Simulation summary

| crystal | system | method | remark | result |
|---|---|---|---|---|
| Cl-terminated α-cristobalite SiO$_2$(101) (4.9 Cl/nm²) | reaction Ru(tmm)(CO)3 → Ru(tmm)(CO)2* + CO (Ru(tmm)(CO)3 = tricarbonyl(trimethylenemethane)ruthenium), 1.63 nm² periodic slab model | r2SCAN+rVV10 | this method missed its lab check on barriers | activation barrier relative to the adsorbed state 1.87 eV; TS energy relative to separated reactants 1.39 eV |
| Si(100)(2×1)-H, one H atop each dimer atom | etch step (*O)(*Si)(*SiH)SiH + F2(g) → (*O)(*Si)SiHF + *SiHF (F2 breaking the Si-Si dimer bond; O inserted in one of its back bonds), in-plane supercell area: 1.18 nm2 | r2SCAN+rVV10 | this method missed its lab check on barriers; a lower path may exist; no saddle was found | transition-state energy relative to the initial state of the path 0.00 eV |